{"compound": "AsDyPt", "space_group": "P6_3/mmc, No. 194", "method": "r2SCAN", "formation energy [eV/atom]": -1.4}
{"compound": "TlAlI4", "space_group": "P21/m", "method": "r2SCAN+rVV10", "formation energy [eV/atom]": -0.7}
{"compound": "LaNi2P2", "space_group": "I4/mmm, No. 139", "method": "PBE", "formation energy [eV/atom]": -1.0}
{"compound": "monoclinic Cd3O6Te", "method": "r2SCAN", "formation energy [eV/atom]": -1.3}
{"compound": "HgIn2Se4", "space_group": "P-42m, No. 111", "method": "r2SCAN", "formation energy [eV/atom]": -0.6}
{"compound": "BaGe2KO7Sc", "space_group": "Cc, No. 9", "method": "r2SCAN", "formation energy [eV/atom]": -2.6}
{"compound": "Na2O6TeTi", "space_group": "P-31c, No. 163", "method": "r2SCAN", "formation energy [eV/atom]": -2.1}
{"compound": "CaSe2Sn", "space_group": "R-3m, No. 166", "method": "r2SCAN+rVV10", "formation energy [eV/atom]": -1.3}
{"compound": "AlB2LuO6", "space_group": "C2/c, No. 15", "method": "r2SCAN", "formation energy [eV/atom]": -3.1}
{"compound": "ordered Hg0.5Zn0.5Se0.5S0.5", "space_group": "P3m1, No. 156", "method": "r2SCAN+rVV10", "formation energy [eV/atom]": -0.5}
{"compound": "Nb4STaTe3", "space_group": "Cm, No. 8", "method": "r2SCAN+rVV10", "formation energy [eV/atom]": -0.5}
{"compound": "AlHfPt2", "space_group": "P6_3/mmc, No. 194", "method": "r2SCAN", "formation energy [eV/atom]": -1.2}